DFT results

Al2As2Ga3P3 (Imm2) by MS2 -> directionally averaged hole effective mass (harmonic mean) 0.269 m0